{"compound": "surface reaction cyclo[CH2CH2CH2CH2CH2CH2](ads) → cyclo[CH2CH2CH2CH2CH2CH](ads) + H(ads) on Rh(111)", "method": "rev-vdW-DF2", "d(C–H) at the transition state for the bond being cleaved [angstrom]": 1.61, "imaginary frequency of the transition state (magnitude, rigid slab) [cm^-1]": 868, "transition-state net Bader charge of the adsorbate [e]": 0.03, "zero-point vibrational energy correction to the forward reaction barrier [eV]": -0.13}
{"compound": "reaction Ru(chd)* + O* → Ru(cyclo[CH2CHCHCHCHCH])* + OH* on Ru(0001)", "system": "chd: 1,3-cyclohexadiene", "method": "rev-vdW-DF2", "d(C–H) at the transition state for the bond being cleaved [angstrom]": 1.46, "H···O distance in the TS geometry (bond making) [angstrom]": 1.22, "imaginary frequency of the transition state (magnitude, rigid slab) [cm^-1]": 1378, "transition-state net Bader charge of the adsorbate [e]": -0.49, "zero-point vibrational energy correction to the forward reaction barrier [eV]": -0.17}
{"compound": "conversion of adsorbed CCHCHCHCCC and adsorbed oxygen into adsorbed CCCHCHCCC and adsorbed OH on Mo(110)", "method": "rev-vdW-DF2", "remark": "the barrier may be far too high, as the path may not begin at the reactant's lowest pose", "d(C–H) at the transition state for the bond being cleaved [angstrom]": 1.61, "H···O distance in the TS geometry (bond making) [angstrom]": 1.35, "imaginary frequency of the transition state (magnitude, rigid slab) [cm^-1]": 1597, "transition-state net Bader charge of the adsorbate [e]": -3.64, "zero-point vibrational energy correction to the forward reaction barrier [eV]": -0.15}
{"compound": "CH3CCH(ads) → CH3CC(ads) + H(ads) on Si-terminated RhSi(011) (MnP type, axes b < a < c)", "method": "rev-vdW-DF2", "d(C–H) at the transition state for the bond being cleaved [angstrom]": 1.60, "imaginary frequency of the transition state (magnitude, rigid slab) [cm^-1]": 779, "transition-state net Bader charge of the adsorbate [e]": -1.54, "zero-point vibrational energy correction to the forward reaction barrier [eV]": -0.15}
{"compound": "surface decomposition of CH3CH(CH3)N* to CH3C(CH3)N* + H* on the Al termination of θ-CuAl2(001)", "method": "rev-vdW-DF2", "d(C–H) at the transition state for the bond being cleaved [angstrom]": 1.85, "imaginary frequency of the transition state (magnitude, rigid slab) [cm^-1]": 359, "transition-state net Bader charge of the adsorbate [e]": -1.70, "zero-point vibrational energy correction to the forward reaction barrier [eV]": -0.17}
{"compound": "the reaction CH2CH* + O* → C2H2* + OH* on W(110)", "method": "rev-vdW-DF2", "remark": "a lower path, on which other bonds change too, may exist", "d(C–H) at the transition state for the bond being cleaved [angstrom]": 1.49, "H···O distance in the TS geometry (bond making) [angstrom]": 1.23, "imaginary frequency of the transition state (magnitude, rigid slab) [cm^-1]": 1431, "transition-state net Bader charge of the adsorbate [e]": -1.95, "zero-point vibrational energy correction to the forward reaction barrier [eV]": -0.10}
{"compound": "decomposition of surface-bound CH3C(C)CH to surface-bound CH3C(C)C and hydrogen adatom on Ni(111)", "method": "rev-vdW-DF2", "d(C–H) at the transition state for the bond being cleaved [angstrom]": 1.79, "imaginary frequency of the transition state (magnitude, rigid slab) [cm^-1]": 717, "transition-state net Bader charge of the adsorbate [e]": -0.77, "zero-point vibrational energy correction to the forward reaction barrier [eV]": -0.13}
{"compound": "the reaction CH2CHCH* → CHCHCH* + H* on Co(0001)", "method": "rev-vdW-DF2", "d(C–H) at the transition state for the bond being cleaved [angstrom]": 1.65, "imaginary frequency of the transition state (magnitude, rigid slab) [cm^-1]": 811, "transition-state net Bader charge of the adsorbate [e]": -0.81, "zero-point vibrational energy correction to the forward reaction barrier [eV]": -0.13}
{"compound": "decomposition CH2CH* → CH2C* + H* over Ni-terminated δ-Ni2Si(100), indexed with b < a < c", "method": "rev-vdW-DF2", "d(C–H) at the transition state for the bond being cleaved [angstrom]": 1.67, "imaginary frequency of the transition state (magnitude, rigid slab) [cm^-1]": 675, "transition-state net Bader charge of the adsorbate [e]": -0.85, "zero-point vibrational energy correction to the forward reaction barrier [eV]": -0.17}
{"compound": "reaction Mo(N(CH3)2)4* → Mo(CH3NCH2)(N(CH3)2)3* + H* on Si-terminated hexagonal MoSi2(10-11)", "method": "rev-vdW-DF2", "remark": "the barrier may be too low, as DFT didn't follow the whole path", "d(C–H) at the transition state for the bond being cleaved [angstrom]": 1.71, "imaginary frequency of the transition state (magnitude, rigid slab) [cm^-1]": 114, "transition-state net Bader charge of the adsorbate [e]": -0.44, "zero-point vibrational energy correction to the forward reaction barrier [eV]": -0.21}
{"compound": "the reaction NiCp(NO)* → Ni(cyclo[CCHCHCHCH])(NO)* + H* on Si-terminated NiSi2(111)", "method": "rev-vdW-DF2", "remark": "the barrier may be too low, as DFT didn't follow the whole path", "d(C–H) at the transition state for the bond being cleaved [angstrom]": 1.48, "imaginary frequency of the transition state (magnitude, rigid slab) [cm^-1]": 666, "transition-state net Bader charge of the adsorbate [e]": -2.20, "zero-point vibrational energy correction to the forward reaction barrier [eV]": -0.19}
{"compound": "dissociation of adsorbed CH3CHCH3 into adsorbed CH3CCH3 and H on Si/Ti-terminated C54 TiSi2(131) (a < b < c setting)", "method": "rev-vdW-DF2", "d(C–H) at the transition state for the bond being cleaved [angstrom]": 1.98, "imaginary frequency of the transition state (magnitude, rigid slab) [cm^-1]": 295, "transition-state net Bader charge of the adsorbate [e]": -1.42, "zero-point vibrational energy correction to the forward reaction barrier [eV]": -0.17}
{"compound": "CHNH2* dissociation to CNH2* + H* on the TiN(100) surface exposing both N and Ti", "method": "rev-vdW-DF2", "d(C–H) at the transition state for the bond being cleaved [angstrom]": 2.03, "imaginary frequency of the transition state (magnitude, rigid slab) [cm^-1]": 456, "transition-state net Bader charge of the adsorbate [e]": -0.28, "zero-point vibrational energy correction to the forward reaction barrier [eV]": -0.18}
{"compound": "conversion of adsorbed CH3NC(CH3)NCHO and adsorbed oxygen into adsorbed CH3NC(CH3)NCO and adsorbed OH on Cu(111)", "method": "rev-vdW-DF2", "d(C–H) at the transition state for the bond being cleaved [angstrom]": 1.47, "H···O distance in the TS geometry (bond making) [angstrom]": 1.19, "imaginary frequency of the transition state (magnitude, rigid slab) [cm^-1]": 1367, "transition-state net Bader charge of the adsorbate [e]": -1.48, "zero-point vibrational energy correction to the forward reaction barrier [eV]": -0.19}
{"compound": "decomposition of surface-bound CH3CH2CH2 to surface-bound CH3CHCH2 and hydrogen adatom on Ir(111)", "method": "rev-vdW-DF2", "d(C–H) at the transition state for the bond being cleaved [angstrom]": 1.49, "imaginary frequency of the transition state (magnitude, rigid slab) [cm^-1]": 677, "transition-state net Bader charge of the adsorbate [e]": 0.03, "zero-point vibrational energy correction to the forward reaction barrier [eV]": -0.09}
{"compound": "CH2NH* dissociation to CHNH* + H* on the RhAl(110) surface exposing both Al and Rh", "method": "rev-vdW-DF2", "d(C–H) at the transition state for the bond being cleaved [angstrom]": 1.56, "imaginary frequency of the transition state (magnitude, rigid slab) [cm^-1]": 734, "transition-state net Bader charge of the adsorbate [e]": -0.69, "zero-point vibrational energy correction to the forward reaction barrier [eV]": -0.13}
{"compound": "reaction (Cp)* → cyclo[CCHCHCHCH]* + H* on N-terminated ε-TaN(10-11)", "method": "rev-vdW-DF2", "d(C–H) at the transition state for the bond being cleaved [angstrom]": 1.72, "imaginary frequency of the transition state (magnitude, rigid slab) [cm^-1]": 952, "transition-state net Bader charge of the adsorbate [e]": -1.23, "zero-point vibrational energy correction to the forward reaction barrier [eV]": -0.14}
{"compound": "CH3C(CH2)CH3* ⟶ CH3C(CH2)CH2* + H* dissociation on the mixed Ru/Si-terminated (110) facet of RuSi (CsCl type)", "method": "rev-vdW-DF2", "d(C–H) at the transition state for the bond being cleaved [angstrom]": 1.66, "imaginary frequency of the transition state (magnitude, rigid slab) [cm^-1]": 794, "transition-state net Bader charge of the adsorbate [e]": -0.21, "zero-point vibrational energy correction to the forward reaction barrier [eV]": -0.13}
{"compound": "the reaction CH3CH2C* → CH3CHC* + H* on Mo/N-terminated β-Mo2N(001)", "method": "rev-vdW-DF2", "d(C–H) at the transition state for the bond being cleaved [angstrom]": 1.74, "imaginary frequency of the transition state (magnitude, rigid slab) [cm^-1]": 683, "transition-state net Bader charge of the adsorbate [e]": -1.10, "zero-point vibrational energy correction to the forward reaction barrier [eV]": -0.12}